Relaxed structures from a DFT study of the reaction O-H* + Mn(iPr-amd)2 → O-Mn(iPr-amd)* + HiPr-amd (first ligand exchange; iPr-amd = N,N'-diisopropylacetamidinato) on hydroxylated α-Al2O3(0001), with 15.3 bridging OH per nm²

They can include metastable forms and reference structures, such as a clean host or a free molecule. Learned potentials proposed many of the starting structures, and made any amorphous part.

A slab (Al49C8H37MnN2O84, net moment 5 μB), relaxed in r2SCAN+rVV10 with the first 35 atoms held:
181
Lattice="12.5758 0 0 -6.2879 10.891 0 0 0 30" pbc="T T F"
Al 0.001 0 6
Al 8.085 1.556 6
Al 3.594 3.112 6
Al -0.897 4.668 6
Al 7.187 6.224 6
Al 2.696 7.78 6
Al -1.796 9.335 6
O 11.002 0.59 6.137
O 1.299 1.069 6.137
O 3.871 1.453 6.137
O 6.511 2.146 6.137
O 9.383 2.625 6.137
O -0.621 3.009 6.137
O 2.019 3.702 6.137
O 4.892 4.181 6.137
O 7.464 4.565 6.137
O -2.472 5.258 6.137
O 0.401 5.737 6.137
O 2.972 6.121 6.137
O 5.612 6.814 6.137
O -4.091 7.293 6.137
O -1.519 7.677 6.137
O 1.121 8.369 6.137
O 3.994 8.848 6.137
O 6.565 9.233 6.137
O -3.37 9.925 6.137
O -0.498 10.404 6.137
O 2.074 10.788 6.137
Al 5.39 1.038 7.002
Al 0.899 2.594 7.002
Al 8.984 4.149 7.002
Al 4.492 5.705 7.002
Al 0.001 7.261 7.002
Al -4.49 8.817 7.002
Al 3.594 10.373 7.002
Al 2.695 0.517 7.282
Al 10.78 2.074 7.28
Al 6.289 3.632 7.28
Al 1.797 5.189 7.277
Al -2.694 6.743 7.281
Al 5.392 8.298 7.284
Al 0.898 9.853 7.282
O 4.274 0.066 8.282
O 6.787 0.558 8.281
O 9.595 0.93 8.282
O -0.215 1.616 8.28
O 2.298 2.111 8.276
O 5.104 2.486 8.279
O 7.87 3.176 8.28
O 10.385 3.668 8.276
O 0.615 4.041 8.271
O 3.38 4.738 8.271
O 5.894 5.228 8.276
O 8.705 5.599 8.278
O -1.115 6.29 8.275
O 1.401 6.786 8.277
O 4.21 7.158 8.281
O 6.972 7.845 8.283
O -3.093 8.341 8.28
O -0.287 8.715 8.283
O 2.477 9.402 8.286
O 4.99 9.893 8.283
O -4.776 10.268 8.282
Al 8.083 1.555 9.148
Al 3.593 3.119 9.138
Al -0.892 4.666 9.143
Al 7.195 6.224 9.154
Al 2.698 7.779 9.159
Al -1.805 9.339 9.158
Al -6.286 10.887 9.156
Al 5.382 1.035 9.614
Al 0.905 2.579 9.599
Al 8.989 4.148 9.61
Al 4.5 5.707 9.606
Al -0.007 7.269 9.606
Al -4.49 8.821 9.624
Al 3.585 10.369 9.618
O 2.216 3.604 10.431
O 4.708 4.071 10.449
O 0.217 5.632 10.44
O 8.35 0.122 10.479
O 11.179 0.47 10.477
O 1.096 0.961 10.482
O 3.862 1.654 10.473
O 6.694 2.038 10.47
O 9.211 2.516 10.463
O -0.611 3.212 10.46
O 7.473 4.793 10.455
O -2.274 5.131 10.466
O 2.98 6.348 10.458
O 5.802 6.698 10.468
O 8.307 7.183 10.47
O -1.526 7.897 10.462
O 1.3 8.256 10.475
O 3.798 8.74 10.478
O 6.557 9.444 10.473
O -3.201 9.821 10.488
O -0.695 10.302 10.477
Al 1.814 5.207 11.336
Al 10.795 2.065 11.396
Al 6.298 3.66 11.383
Al -2.679 6.719 11.39
Al 5.382 8.272 11.398
Al 0.881 9.854 11.387
Al 2.665 0.562 11.483
Al 8.081 1.594 11.71
Al 3.616 3.059 11.687
Al -0.883 4.672 11.711
Al 7.184 6.247 11.733
Al 2.661 7.803 11.749
Al -1.853 9.336 11.721
Al 6.246 10.861 11.723
H 0.972 3.314 12.298
O 0.696 4.214 12.539
O 6.887 0.508 12.627
O 9.599 1.101 12.577
O 2.419 2.087 12.645
O 5.153 2.769 12.61
O 7.686 3.116 12.604
O -1.987 3.539 12.618
H 8.427 3.743 12.64
O 3.222 4.626 12.604
O 6.032 5.135 12.583
O 8.724 5.74 12.564
O -1.287 6.187 12.612
O 1.534 6.638 12.581
H -0.534 6.801 12.637
O 4.2 7.305 12.573
O 6.765 7.759 12.635
O -2.947 8.182 12.611
O -0.291 8.899 12.565
O 2.24 9.337 12.638
O 5.114 9.741 12.607
O -4.793 10.453 12.612
O -0.446 1.46 12.682
H 3.997 5.217 12.674
H 7.508 8.384 12.674
H 3.001 9.942 12.668
O -2.274 10.817 12.672
H 4.813 0.445 12.785
H 0.422 1.866 12.821
H 5.585 1.939 12.837
H 6.312 4.753 13.419
H 5.492 9.48 13.45
H 7.267 0.225 13.464
H 9.756 1.383 13.478
H -1.587 3.276 13.451
H 8.885 5.976 13.477
H 1.756 6.296 13.453
H 4.387 7.514 13.487
H -2.566 7.926 13.454
H -0.115 9.082 13.488
H -4.614 10.787 13.493
Mn 2.436 3.382 14.192
H -0.444 5.041 14.682
H 5.685 2.905 15.054
H 5.457 5.482 15.231
H 0.629 7.207 15.292
N 1.336 4.597 15.521
C 0.005 5.16 15.672
H -1.064 7.031 15.763
N 3.402 3.949 15.986
C -0.051 6.666 15.955
C 5.538 2.836 16.135
H 5.031 1.893 16.348
C 5.409 5.336 16.314
H -0.853 3.307 16.388
C 2.349 4.665 16.381
H 6.516 2.826 16.62
C 4.702 4.013 16.623
H -1.9 4.719 16.618
C -0.865 4.367 16.65
H 6.426 5.347 16.714
H 4.87 6.185 16.737
H 0.199 6.918 16.986
H 2.51 6.519 17.447
H 4.603 3.924 17.716
H -0.514 4.458 17.681
C 2.335 5.463 17.658
H 1.369 5.386 18.153
H 3.108 5.125 18.345

A molecule (C8H18N2), relaxed in r2SCAN+rVV10:
28
C8H18N2
H 1.817 -1.342 -1.047
C 3.085 -1.25 1.202
C 1.933 -0.341 0.803
C 2.406 1.077 0.5
N 1.239 -0.936 -0.33
C -0.026 -0.552 -0.698
C -0.501 -1.165 -1.996
N -0.691 0.233 0.061
C -2.066 0.565 -0.258
C -3.002 -0.247 0.635
C -2.269 2.06 -0.036
H 2.729 -2.25 1.453
H 3.809 -1.338 0.386
H 3.612 -0.842 2.065
H 1.199 -0.295 1.61
H 1.562 1.695 0.197
H 3.148 1.069 -0.303
H 2.866 1.527 1.382
H -0.727 -0.39 -2.729
H -1.414 -1.741 -1.838
H 0.247 -1.833 -2.42
H -2.318 0.344 -1.306
H -4.046 0.012 0.448
H -2.774 -0.047 1.683
H -2.875 -1.318 0.463
H -3.301 2.351 -0.245
H -1.607 2.639 -0.681
H -2.036 2.313 1
